DFT results

* X1-La2O5Si, B_{Si} defect, 1-in-4 replacement: Hartree-Fock calculated occupied-unoccupied gap 12.48 eV
* Ca3SiO in Pm-3m, Sb substituting for Si, 1 in 7: rev-vdW-DF2 calculated occupied-unoccupied gap 0.000 eV
* As4Ga3In3Sb2 in Pmm2, No. 25, Sn_{Sb} defect (next to 4 In), 1-in-4 replacement: MS-PBEl calculated occupied-unoccupied gap 0.000 eV
* ordered CdS0.625Te0.375 in Cm, No. 8, N_{S} defect (site 5 of 5), 1-in-10 replacement: BLYP calculated occupied-unoccupied gap 0.000 eV
* MnTe2S6 in C2/m: HSE calculated occupied-unoccupied gap 0.075 eV, largest on-site spin moment 3.422 μB
* beta-LaS2, P_{S} defect (site 2 of 3), 1-in-32 replacement: HSE calculated occupied-unoccupied gap 0.000 eV
* ordered In0.375Ga0.625Sb in Pmm2, No. 25, Ga_{In}^{0} defect (site 3 of 3), 32-site supercell: SG4 calculated occupied-unoccupied gap 0.054 eV
* O3OsTl in R-3, No. 148, Tl_{Os}^{0} defect, 40-site supercell: HSEsol (remark: doubtful: the cells may be in different spin or electronic states, so their differences needn't come from the stated change) calculated occupied-unoccupied gap 0.321 eV
* C2Ge6Si7Sn in Cm, No. 8: r²SCAN calculated occupied-unoccupied gap 0.000 eV
* GeMgO8P2 in C2/m, No. 12, H_{i}^{0} defect, 48-site supercell: HISS calculated occupied-unoccupied gap 0.000 eV
* PbCd3Se2Te2 in Cm, As substituting for Te (next to 4 Cd), 1 in 8: HSE calculated occupied-unoccupied gap 0.000 eV
* Ag2HgSnSe4 in Pmn21, Mo substituting for Ag, 1 in 8: LDA (remark: doubtful: the moment doesn't fit the electron count, so bands are partly filled on this k-mesh) calculated occupied-unoccupied gap 0.000 eV
* As5Nb2P3Ta2 in Cm, No. 8, As_{Ta}^{0} defect (next to 4 As, 1 Nb, 4 P and 2 Ta), 36-site supercell: optPBE-vdW calculated occupied-unoccupied gap 0.000 eV
* Cu2MoO5 in C2/m, neutral O vacancy (4-fold site), 32-atom cell: HSE calculated occupied-unoccupied gap 0.733 eV, net spin magnetic moment per cell 6 μB, largest on-site spin moment 0.738 μB
* H3LiO2 in C2/m, No. 12, Vac_{H}^{0} defect (site 1 of 2), 48-site supercell: RS-DDH calculated occupied-unoccupied gap 5.699 eV, net spin magnetic moment per cell 1 μB, largest on-site spin moment 0.362 μB
* CoB2SnO6 in R-3, Sb substituting for Sn, 1 in 4: HSEsol calculated occupied-unoccupied gap 1.123 eV, net spin magnetic moment per cell 11 μB, largest on-site spin moment 2.721 μB
* CMgN2 in R-3m, No. 166, Cr_{Mg} defect, 1-in-16 replacement: HSE06+SOC calculated occupied-unoccupied gap 2.383 eV, net spin magnetic moment per cell 3.999 μB, largest on-site spin moment 3.623 μB, largest orbital moment magnitude on any atom 0.173 μB
* B4H16LiY in P-42m, No. 111, Vac_{H}^{0} defect (site 2 of 3), 44-site supercell: RS-DDH calculated occupied-unoccupied gap 3.931 eV, net spin magnetic moment per cell 1 μB, largest on-site spin moment 0.306 μB
* In6N5As in Cm: HSE calculated occupied-unoccupied gap 0.026 eV
* CuAu-ordered CuInS2 in P-4m2, No. 115, Al_{In} defect, 1-in-8 replacement: GGA-PBEsol calculated occupied-unoccupied gap 0.122 eV
* TiSi2-type Al2Ru, Co_{Al} defect, 1-in-16 replacement: r²SCAN (remark: doubtful: the moment doesn't fit the electron count, so bands are partly filled on this k-mesh) calculated occupied-unoccupied gap 0.000 eV
* zero-dimensional perovskite Br6Cs4Pb, In_{Pb} defect, 1-in-4 replacement: DD-RSH-CAM calculated occupied-unoccupied gap 2.433 eV, net spin magnetic moment per cell 1 μB, largest on-site spin moment 0.451 μB
* Al4In2N5As in P3m1, indium-site erbium (site 2 of 2), sublattice concentration 1/8: HSE calculated occupied-unoccupied gap 0.000 eV, largest on-site spin moment 2.970 μB
* Hf3S2Se8Sn2 in P-3m1, No. 164: LDA calculated occupied-unoccupied gap 0.069 eV
* AlB5P5As in Pm, neutral B vacancy (site 5 of 5), 24-atom cell: r²SCAN calculated occupied-unoccupied gap 0.000 eV
* FeNaO8Se2 in C2/m, No. 12, Cl_{O} defect (site 3 of 3), 1-in-24 replacement: DSH calculated occupied-unoccupied gap 2.734 eV, net spin magnetic moment per cell 14 μB, largest on-site spin moment 4.418 μB
* FeO6Ra2Ta in Fm-3m, No. 225, Vac_{O}^{0} defect, 40-site supercell: HSE (remark: not the ground state) calculated occupied-unoccupied gap 0.000 eV, net spin magnetic moment per cell 18 μB, largest on-site spin moment 4.102 μB
* HgC4N2H4Br2 in C2/m, No. 12, Vac_{Br}^{0} defect, 26-site supercell: DSH calculated occupied-unoccupied gap 2.259 eV, net spin magnetic moment per cell 1 μB, largest on-site spin moment 0.355 μB
* wurtzite InP in P63mc, Sb substituting for P, 25% Sb: HSE (remark: doubtful: the k-mesh, or the interpolation on it, may be too coarse) calculated occupied-unoccupied gap 0.196 eV
* Ba5Cr5O14 in P-3m1, Mo substituting for Cr (site 3 of 3), 1 in 5: GGA-PBEsol (remark: not the ground state; doubtful: the cell isn't fully relaxed) calculated occupied-unoccupied gap 0.000 eV
* NbReSe8W2 in Imm2, No. 44, F_{i}^{0} defect, 24-site supercell: HSE06+D3(BJ) calculated occupied-unoccupied gap 0.000 eV
* InSb5Te9 in P3m1, No. 156: LDA calculated occupied-unoccupied gap 0.000 eV